DFT results

- film of As (0001) on BaCu4S3 (010): r2SCAN+rVV10 shortest interfacial contact distance 3.37 angstrom, potential step due to the interface dipole 2.03 eV